First-principles data

With DFT-PBEsol, we obtain for a neutral O-site vacancy (next to 2 Ge) in triclinic SiGe3N4O2 (P1, triclinic) (30-atom host supercell) a mean outward shift of the defect site's first shell of neighbours of -0.268 Å and a largest shift of a host atom of 0.309 Å.